Crystal  Symmetry  System  Functional  Total spin magnetic moment of the cell [Bohr magnetons]  Largest local spin magnetic moment μ$_{spin}$ [Bohr magnetons]
LuO$_{2}$  C2/m, no. 12  P at the O position (P$_{O}$) (next to 1 O), 1/16 substitution  r2SCAN+rVV10  1  0.149